DFT results

Within r2SCAN on HSE06 geometries, the C–vacancy complex (CO–VO) in monoclinic HfO2 [P21/c] (charge +1, spin 1/2, on the O site with 4 Hf at a mean 2.20 Å and the O site with 3 Hf at a mean 2.08 Å, about C1 symmetry, nucleus: Hf with 6 O at 2.05 to 2.28 Å and 1 C at 2.37 Å, 2.37 Å from the atom with the most spin) (remark: this charge is never the stable one; the isotropic part lacks core polarization) is found to have a Hf-177 isotropic HFCC of 25.0 MHz and a dipolar ¹⁷⁷Hf hyperfine coupling constant T (A∥ = a_iso + 2T) of 5.39 MHz.